ordered Sn$_{0.4375}$Ge$_{0.4375}$Si$_{0.125}$ (space group P3m1), neutral vacant germanium site (Va$_\text{Ge}$) (site 3 of 7), 48-atom cell, from the pure elements
functional: MACE-MPA-0 (machine-learned potential)
defect formation energy: 0.99 eV

ZrHfSe$_2$Te$_2$ (space group P3m1), neutral tellurium-on-selenium antisite (Te$_\text{Se}$) (site 2 of 4), 48-atom cell, from the pure elements
functional: r²SCAN+D3(BJ)
defect formation energy: 0.81 eV

SnGaCu$_2$La (space group P4/nmm), neutral copper-on-lanthanum antisite (Cu$_\text{La}$), 30-atom cell, from the pure elements
functional: PET-OMAD-S (machine-learned potential)
defect formation energy: 3.38 eV

Pt2Ni6Ge3Si5 (space group Pm), neutral B interstitial, 32-atom cell, from the pure elements
functional: PET-OMat-S (machine-learned potential)
remark: doubtful
defect formation energy: 1.60 eV

Zn$_4$CdMg$_3$O$_8$ (space group P3m1), neutral zinc-on-magnesium antisite (Zn$_\text{Mg}$) (site 2 of 3), 48-atom cell, from the pure elements
functional: PBEsol
defect formation energy: 2.34 eV

sudovikovite (PtSe$_2$), neutral selenium-on-platinum antisite (Se$_\text{Pt}$), 27-atom cell, Pt-rich
functional: r²SCAN+D3(BJ)
defect formation energy: 2.72 eV

ordered MoSe$_{1.5}$Te$_{0.5}$ (space group R3m), neutral molybdenum-on-tellurium antisite (Mo$_\text{Te}$), 24-atom cell, from the pure elements
functional: SOGGA11
remark: doubtful: it includes the strain energy of another functional's geometry
defect formation energy: 3.64 eV

HfCoAl2 (space group P4/mmm), neutral Co vacancy, 32-atom cell, from the pure elements
functional: r2SCAN
remark: doubtful
defect formation energy: 1.13 eV

Ni$_6$FeGe (space group P4/mmm), neutral germanium-on-nickel antisite (Ge$_\text{Ni}$) (next to 4 Ge and 8 Ni), 32-atom cell, from the pure elements
functional: vdW-DF2
remark: doubtful: it includes the strain energy of another functional's geometry
defect formation energy: 1.99 eV

SnTi$_2$Pb$_3$O$_9$ (space group Pmm2), neutral vacant oxygen site (Va$_\text{O}$) (site 3 of 6), 30-atom cell, from the pure elements
functional: PBEsol
defect formation energy: 4.95 eV

BiSc$_4$AsSe$_2$ (space group P2/m), neutral vacant selenium site (Va$_\text{Se}$) (site 2 of 2), 32-atom cell, from the pure elements
functional: r2SCAN
defect formation energy: 4.39 eV

Y$_8$NSe$_3$S$_3$ (space group R-3m), neutral vacant yttrium site (Va$_\text{Y}$) (5-fold site), 30-atom cell, from the pure elements
functional: r2SCAN
defect formation energy: 1.65 eV

Ni$_7$Ti (space group P-6m2), neutral helium in an interstitial position (He$_\text{i}$), 24-atom cell, Ni-rich
functional: BEEF-vdW
remark: doubtful: it includes the strain energy of another functional's geometry
defect formation energy: 5.11 eV

Au$_3$Yb$_5$ (space group I4/mcm), neutral gold-on-ytterbium antisite (Au$_\text{Yb}$) (4-fold site), 32-atom cell, Yb-rich
functional: HSE06
remark: doubtful: it includes the strain energy of another functional's geometry
defect formation energy: 1.10 eV

Zn$_2$Cd$_3$MgSe$_6$ (space group P3m1), neutral vacant selenium site (Va$_\text{Se}$) (site 3 of 6), 48-atom cell, from the pure elements
functional: r2SCAN
defect formation energy: 2.99 eV

V2MoRu (space group P4/mmm), neutral V vacancy, 32-atom cell, from the pure elements
functional: r²SCAN+SOC
defect formation energy: 3.39 eV

LiGeBiTe$_3$ (space group P3m1), neutral tellurium-on-bismuth antisite (Te$_\text{Bi}$), 24-atom cell, from the pure elements
functional: PET-MAD-S 1.6 (machine-learned potential)
defect formation energy: 1.40 eV

Co$_7$Mn (space group Fm-3m), neutral carbon in an interstitial position (C$_\text{i}$), 32-atom cell, Co-rich
functional: MACE-MPA-0 (machine-learned potential)
defect formation energy: 0.72 eV

Sc7Ga3N2 (space group Cmmm), neutral Ga interstitial, 24-atom cell, from the pure elements
functional: LDA
remark: doubtful: it includes the strain energy of another functional's geometry
defect formation energy: 0.26 eV

BiLaBa (space group I4/mmm), neutral vacant lanthanum site (Va$_\text{La}$), 30-atom cell, from the pure elements
functional: PBEsol
defect formation energy: 0.87 eV

Au$_4$MgSr$_2$Ge$_3$ (space group P-4m2), neutral vacant gold site (Va$_\text{Au}$) (site 3 of 3), 30-atom cell, from the pure elements
functional: HSE06
remark: doubtful: it includes the strain energy of another functional's geometry
defect formation energy: 1.45 eV

TiCo2Al2 (space group I4/mmm), neutral Al-on-Co antisite, 25-atom cell, from the pure elements
functional: r2SCAN
defect formation energy: -0.22 eV

RhZr$_6$Sb$_2$ (space group P31m), neutral vacant zirconium site (Va$_\text{Zr}$) (13-fold site), 27-atom cell, from the pure elements
functional: HSE06
remark: doubtful: it includes the strain energy of another functional's geometry
defect formation energy: 3.20 eV

NiFrBr$_3$ (space group P6$_3$/mmc), neutral francium self-interstitial (Fr$_\text{i}$), 30-atom cell, from the pure elements
functional: r²SCAN+rVV10
remark: doubtful: it includes the strain energy of another functional's geometry
defect formation energy: 0.36 eV